First-principles data

tetragonal ZrCuSn<sub>2</sub> [P4/nmm], (101) facet, top layer Sn, then CuSn
functional: r²SCAN
surface formation energy: 1.24 J/m2

hexagonal Y<sub>8</sub>CoIn<sub>3</sub> [P6<sub>3</sub>mc], (10-10) facet, top layer 2 Y, then Y
functional: r²SCAN
surface formation energy: 1.17 J/m2